Simulation summary

Q: What does r2SCAN+rVV10 give for the etch step PF3(g) → F (on 2 Mg) + PF2 (on 2 Mg and 1 O), with the surface's Mg-O parted (PF3 breaking its P-F bond) on clean MgO(100) surface (1.41 nm² surface cell) (remark: the saddle covers only a later part of the step; the saddle may be that of another motion; charges from the smooth valence density)?
A: The Bader charge QB (reacting Mg, TS) is 1.69 e, the Bader charge QB (reacting O, TS) is -1.61 e, the Bader charge QB (reacting P, TS) is 2.32 e and the Bader charge QB (reacting F, TS) is -0.90 e.